## TaMoRu2Si2 [Pmm2], 1 + 1 superlattice
PBEsol+DMFT results
largest long-lived d-shell local moment in the paramagnetic state: 0.055 Bohr magnetons
largest instantaneous d-shell magnetic moment: 1.779 Bohr magnetons
ratio of the quasiparticle effective mass to the band mass: 1.082